Calculated properties

- Mg2ZrS3O [Cm]: r²SCAN volume 21.3 Å³ per atom
- CsRbSn2O3 [R-3m]: SevenNet-l3i5 (machine-learned potential) bulk modulus 23 GPa
- BaPdBiO6 [P312], on the lattice of BaPdSbO6: r²SCAN+rVV10 density of states within about 0.2 eV of the Fermi level 0.944 states/eV per atom
- SrAgO2 [P4/mmm]: PBEsol lowest optical phonon at the zone centre (negative if imaginary) 92.82 cm⁻¹